Computed values

According to GGA-PBE, a neutral W vacancy (site 2 of 2) in CrMoW$_2$N$_4$ (Cm, monoclinic) (24-atom cell, from the pure elements) (remark: doubtful: it includes the strain energy of another functional's geometry) has an E$_{form}$ of -1.21 eV.
According to PBE+D3(BJ), a neutral Se vacancy (site 1 of 4) in Sn$_3$GeSe$_8$ (C2/m, monoclinic) (24-atom cell, from the pure elements) has an E$_{form}$ of 1.35 eV.
According to DFT-LDA, a neutral Se vacancy (site 3 of 3) in Mo2Se3Te (P3m1) (24-atom cell, from the pure elements) (remark: doubtful: it includes the strain energy of another functional's geometry) has an E$_{form}$ of 3.31 eV.
At the SevenNet-0 (machine-learned potential) level, a neutral Ag vacancy in silver bifluoride (R-3m, rhombohedral) (52-atom cell, from the pure elements) shows an E$_{form}$ of 0.22 eV.
According to GGA-PBEsol, a neutral Ga-on-Sb antisite in zinc-blende GaSb (F-43m) (32-atom cell, Ga-rich) (remark: doubtful) has an E$_{form}$ of 0.50 eV.
At the r2SCAN+D3(BJ) level, neutral antisite As on the P sublattice in Al$_3$PAs$_2$ (P3m1, trigonal) (24-atom cell, from the pure elements) (remark: doubtful: it includes the strain energy of another functional's geometry) shows an E$_{form}$ of 0.20 eV.
According to revPBE, a neutral O vacancy in a sheet of LiOH (24-atom cell, from the pure elements) (remark: doubtful: it includes the strain energy of another functional's geometry) has an E$_{form}$ of 3.91 eV.
At the GGA-PBEsol level, neutral antisite Zn on the In sublattice in InZnScO$_4$ (R3m, rhombohedral) (28-atom cell, from the pure elements) shows an E$_{form}$ of 2.76 eV.
At the GGA-PBEsol level, neutral antisite S on the Co sublattice in Co$_2$ZnS$_4$ (Fd-3m, cubic) (28-atom cell, from the pure elements) (remark: doubtful: it includes the strain energy of another functional's geometry) shows an E$_{form}$ of 2.71 eV.
According to DFT-LDA, neutral antisite Ga on the P sublattice in gallium phosphide (R-3m, rhombohedral) (28-atom cell, Ga-rich) has an E$_{form}$ of 1.23 eV.
According to PET-OMat-S+D3(BJ) (machine-learned potential), a neutral Se-on-Mo antisite in WMoSe4 (P-6m2) (under -1.2% of biaxial strain in the (0001) plane, 24-atom cell, from the pure elements) has an E$_{form}$ of 4.81 eV.
At the PET-OMAD-S (machine-learned potential) level, a neutral Ti vacancy (next to 8 Si and 4 Ti) in NbTi3Si4 (Pmmm) (32-atom cell, from the pure elements) shows an E$_{form}$ of 1.77 eV.
According to DFT-LDA, a neutral Hf-on-Ta antisite in HfTaSe4 (P-3m1) (24-atom cell, from the pure elements) (remark: doubtful: it includes the strain energy of another functional's geometry) has an E$_{form}$ of -1.74 eV.
According to MACE-MPA-0 (machine-learned potential), neutral antisite Cr on the B sublattice in chromium monoboride (Cmcm, orthorhombic) (24-atom cell, Cr-rich) has an E$_{form}$ of 3.30 eV.
According to r²SCAN, a neutral Rh vacancy in RhLi$_4$H$_4$ (I4/m, tetragonal) (36-atom cell, from the pure elements) (remark: doubtful: it includes the strain energy of another functional's geometry) has an E$_{form}$ of 1.52 eV.
At the GGA-PBEsol level, a neutral Bi-on-Pt antisite in PtBiTe (P213) (24-atom cell, from the pure elements) shows an E$_{form}$ of 2.15 eV.
At the MACE-MPA-0 (machine-learned potential) level, a neutral S vacancy (next to 1 Al and 2 Ga) in AlGaS$_3$ (P-1, triclinic) (30-atom cell, from the pure elements) shows an E$_{form}$ of 1.85 eV.
According to MACE-MPA-0 (machine-learned potential), a neutral Hf vacancy (next to 6 C) in Hf4C3N (Pm-3m) (32-atom cell, from the pure elements) has an E$_{form}$ of 7.64 eV.
According to PET-MAD-S 1.6 (machine-learned potential), a neutral C vacancy (site 1 of 3) in LiB2C4 (Amm2) (28-atom cell, from the pure elements) has an E$_{form}$ of 2.64 eV.
At the RPBE level, neutral antisite Ge on the Si sublattice in SiGe (Pmma, orthorhombic) (under -1.2% of biaxial strain in the (100) plane ({110} on the underlying cubic axes), 32-atom cell, Si-rich) (remark: doubtful: it includes the strain energy of another functional's geometry) shows an E$_{form}$ of 0.02 eV.
According to DFT-LDA, a neutral O vacancy (next to 2 Ti) in PTO (P4mm, tetragonal) (30-atom cell, from the pure elements) has an E$_{form}$ of 5.37 eV.
At the optB86b-vdW level, a neutral Bi vacancy in BiGa$_2$Se$_4$ (P4/nnc, tetragonal) (28-atom cell, from the pure elements) (remark: doubtful: it includes the strain energy of another functional's geometry) shows an E$_{form}$ of 2.52 eV.
According to r²SCAN, a neutral missing P atom (next to 1 Ga and 3 In) in AlGaIn2P4 (R3m) (relative to the pure elements, supercell of 32 atoms) (remark: doubtful: it includes the strain energy of another functional's geometry) has an E$_{form}$ of 2.85 eV.
According to WC, a neutral O vacancy (next to 1 Mg and 2 Mo) in majindeite (Mo$_3$Mg$_2$O$_8$) (26-atom cell, from the pure elements) (remark: doubtful: it includes the strain energy of another functional's geometry) has an E$_{form}$ of 5.16 eV.